Calculated properties

formula, symmetry, system, theory, result
Pd3Sn, No. 221, at the lattice parameters of CoPd3, PBEsol, mean distance to the nearest neighbour 2.686 Å; mean distance from the Sn site to its 12 nearest neighbours 2.686 Å
NaAgClBr, No. 156, at the lattice parameters of AgCuClBr, PBEsol, mean distance to the nearest neighbour 2.440 Å; mean distance from the Na site to its 4 nearest neighbours 2.526 Å
In3GaP4, Cm, "+1.5% biaxial strain in the (001) plane, other dimensions held", PBE, mean distance to the nearest neighbour 2.508 Å; shortest distance from P to its first shell of neighbours 2.441 Å; longest distance from P to its first shell of neighbours 2.623 Å
Ga2In2N3As, No. 25, "+1.5% (100) biaxial strain, out-of-plane dimension fixed", PBEsol, mean distance to the nearest neighbour 2.133 Å; shortest distance from N to its first shell of neighbours 2.060 Å; longest distance from N to its first shell of neighbours 2.197 Å
Al3Ni3Zr2Hf, No. 38, "+2.25% (001) biaxial strain, out-of-plane dimension fixed", PBEsol, mean distance to the nearest neighbour 2.580 Å; shortest distance from Al to its first shell of neighbours 2.461 Å; longest distance from Al to its first shell of neighbours 3.043 Å
Al3In2Sc2N7, No. 160, "+3% (0001) biaxial strain, out-of-plane dimension fixed", PBEsol, mean distance to the nearest neighbour 2.194 Å; shortest distance from Al to its first shell of neighbours 2.136 Å; longest distance from Al to its first shell of neighbours 2.172 Å
W4SSe7, P3m1, "+2% biaxial strain in the (0001) plane, other dimensions held", PBE+D3(BJ), mean distance to the nearest neighbour 2.527 Å; shortest distance from S to its first shell of neighbours 2.439 Å; longest distance from S to its first shell of neighbours 2.439 Å
Mo2SeTe3, P3m1, "+1.6% uniaxial strain along [0001], other dimensions held", rev-vdW-DF2, mean distance to the nearest neighbour 2.673 Å; shortest distance from Se to its first shell of neighbours 2.570 Å; longest distance from Se to its first shell of neighbours 2.570 Å
ordered Mo0.5W0.5Te2, -, "two-dimensional crystal, under an in-plane biaxial strain of +0.75%", LDA, mean distance to the nearest neighbour 2.700 Å; height between the outermost atoms 3.586 Å; shortest distance from W to its first shell of neighbours 2.703 Å; longest distance from W to its first shell of neighbours 2.705 Å
VSe2, No. 166, at the lattice parameters of TaSe2, PBE+D3(BJ), mean distance to the nearest neighbour 2.508 Å; mean distance from the V site to its 6 nearest neighbours 2.508 Å
NbTi3Si4, Pmmm, "+2.4% biaxial strain in the (001) plane, other dimensions held", PBEsol, mean distance to the nearest neighbour 2.615 Å; shortest distance from Si to its first shell of neighbours 2.598 Å; longest distance from Si to its first shell of neighbours 2.930 Å
ordered ScTaAl1.5Ga0.5Si2, No. 5, "-3% (001) biaxial strain, out-of-plane dimension fixed", PBE, mean distance to the nearest neighbour 2.616 Å; shortest distance from Ga to its first shell of neighbours 2.631 Å; longest distance from Ga to its first shell of neighbours 3.349 Å